hexagonal niobium disilicide (P6_222), unsupported Ø 0.45 nm nanowire with [10-10] axial orientation, made, longitudinal transport at 300 K, one 9-atom Nb3Si6 unit per period; RPBE on rescaled r²SCAN geometries (remark: not checked against measurements; partly reconstructed from the ideal cut); ballistic Landauer conductance: 1.70 G₀; Sharvin conductance per unit area: 0.821 ×10¹⁵ S/m²; per-area ballistic conductance ratio (G/A)/(G/A)_bulk: 2.40; σ/σ_bulk (same constant τ): 3.75
orthorhombic platinum monosilicide (Pnma), unsupported Ø 0.64 nm nanowire with [100] axial orientation, made, longitudinal transport at 300 K, one 12-atom Pt6Si6 unit per period; r2SCAN meta-GGA (remark: not checked against measurements; partly reconstructed from the ideal cut); ballistic conductance Gb with EF shifted by -0.2 eV: 1.41 G₀; ballistic conductance Gb with EF shifted by -0.1 eV: 0.131 G₀; ballistic conductance Gb with EF shifted by +0.1 eV: 0.166 G₀; ballistic conductance Gb with EF shifted by +0.2 eV: 1.60 G₀
cubic ruthenium monosilicide (Pm-3m), unsupported Ø 0.48 nm nanowire with [110] axial orientation, made, longitudinal transport at 300 K, one 6-atom Ru3Si3 unit per period; RPBE on rescaled r²SCAN geometries (remark: not checked against measurements); ballistic conductance Gb with EF shifted by -0.2 eV: 2.90 G₀; ballistic conductance Gb with EF shifted by -0.1 eV: 1.46 G₀; ballistic conductance Gb with EF shifted by +0.1 eV: 1.15 G₀; ballistic conductance Gb with EF shifted by +0.2 eV: 1.29 G₀
cubic cobalt monoaluminide (Pm-3m), unsupported Ø 0.45 nm nanowire with [100] axial orientation, made, longitudinal transport at 300 K, one 4-atom Al2Co2 unit per period; r²SCAN on rescaled PBEsol geometries (remark: not checked against measurements); ballistic conductance Gb with EF shifted by -0.2 eV: 2.20 G₀; ballistic conductance Gb with EF shifted by -0.1 eV: 2.47 G₀; ballistic conductance Gb with EF shifted by +0.1 eV: 2.06 G₀; ballistic conductance Gb with EF shifted by +0.2 eV: 2.02 G₀
hexagonal molybdenum monophosphide (P-6m2), unsupported Ø 1.2 nm nanowire with [10-10] axial orientation, made, longitudinal transport at 300 K, one 44-atom Mo22P22 unit per period; RPBE on rescaled r²SCAN geometries (remark: not checked against measurements; functionals differ widely on its moments; the k-mesh may miscount a channel); ballistic conductance Gb with EF shifted by -0.2 eV: 4.27 G₀; ballistic conductance Gb with EF shifted by -0.1 eV: 4.39 G₀; ballistic conductance Gb with EF shifted by +0.1 eV: 3.44 G₀; ballistic conductance Gb with EF shifted by +0.2 eV: 2.56 G₀
cubic rhodium monosilicide (P2_13), unsupported Ø 0.44 nm nanowire with [110] axial orientation, made, longitudinal transport at 300 K, one 8-atom Rh4Si4 unit per period; r2SCAN meta-GGA (remark: not checked against measurements; partly reconstructed from the ideal cut); ballistic Landauer conductance: 1.24 G₀; Sharvin conductance per unit area: 0.618 ×10¹⁵ S/m²; per-area ballistic conductance ratio (G/A)/(G/A)_bulk: 6.30; σ/σ_bulk (same constant τ): 9.10
IrAl (Pm-3m), free-standing 0.98 nm diameter [110] nanowire, 24 atoms per repeat, as Al12Ir12, 300 K, current along the wire; PBEsol on rescaled r²SCAN geometries (remark: not checked against measurements); ballistic conductance Gb with EF shifted by -0.2 eV: 7.32 G₀; ballistic conductance Gb with EF shifted by -0.1 eV: 6.24 G₀; ballistic conductance Gb with EF shifted by +0.1 eV: 9.05 G₀; ballistic conductance Gb with EF shifted by +0.2 eV: 7.24 G₀
Al3Sc (Pm-3m), free-standing 0.78 nm diameter [111] nanowire, 20 atoms per repeat, as Al15Sc5, 300 K, current along the wire; RPBE on rescaled r²SCAN geometries (remark: not checked against measurements; run without spin, though it may be magnetic); ballistic conductance Gb with EF shifted by -0.2 eV: 2.29 G₀; ballistic conductance Gb with EF shifted by -0.1 eV: 1.59 G₀; ballistic conductance Gb with EF shifted by +0.1 eV: 1.88 G₀; ballistic conductance Gb with EF shifted by +0.2 eV: 1.56 G₀
cubic gold (Fm-3m), unsupported Ø 1.32 nm nanowire with [100] axial orientation, made, temperature 300 K, axial current flow, 32 atoms in the 1D unit cell; PBEsol + non-self-consistent spin-orbit coupling on rescaled r²SCAN geometries (remark: not checked against measurements); ballistic conductance Gb with EF shifted by -0.2 eV: 9.76 G₀; ballistic conductance Gb with EF shifted by -0.1 eV: 10.8 G₀; ballistic conductance Gb with EF shifted by +0.1 eV: 12.7 G₀; ballistic conductance Gb with EF shifted by +0.2 eV: 10.3 G₀
RuAl (Pm-3m), free-standing 1.56 nm diameter [111] nanowire, 74 atoms per repeat, as Al37Ru37, 300 K, current along the wire; r2SCAN meta-GGA (remark: not checked against measurements; magnetic here, unlike the bulk, perhaps spuriously; functionals differ widely on its moments; the k-mesh may miscount a channel); ballistic Landauer conductance: 11.8 G₀; Sharvin conductance per unit area: 0.483 ×10¹⁵ S/m²; per-area ballistic conductance ratio (G/A)/(G/A)_bulk: 0.348; σ/σ_bulk (same constant τ): 0.143; percentage of ballistic conductance carried by majority-spin electrons: 41 %
hexagonal osmium (P6_3/mmc), unsupported Ø 1.53 nm nanowire with [2-1-10] axial orientation, made, temperature 300 K, axial current flow, 36 atoms in the 1D unit cell; PBEsol + non-self-consistent spin-orbit coupling on rescaled r²SCAN geometries (remark: not checked against measurements); ballistic conductance Gb with EF shifted by -0.2 eV: 30.5 G₀; ballistic conductance Gb with EF shifted by -0.1 eV: 31.6 G₀; ballistic conductance Gb with EF shifted by +0.1 eV: 29.6 G₀; ballistic conductance Gb with EF shifted by +0.2 eV: 27.7 G₀
orthorhombic iridium monosilicide (Pnma), unsupported Ø 0.95 nm nanowire with [100] axial orientation, made, longitudinal transport at 300 K, one 28-atom Ir14Si14 unit per period; PBEsol on rescaled r²SCAN geometries (remark: not checked against measurements); ballistic conductance Gb with EF shifted by -0.2 eV: 4.27 G₀; ballistic conductance Gb with EF shifted by -0.1 eV: 2.56 G₀; ballistic conductance Gb with EF shifted by +0.1 eV: 2.82 G₀; ballistic conductance Gb with EF shifted by +0.2 eV: 2.20 G₀